First-principles data

With r2SCAN meta-GGA, we obtain for Ti$_{3}$RuCd$_{2}$ (space group #123) a net magnetization of 0.0 μ_B/atom.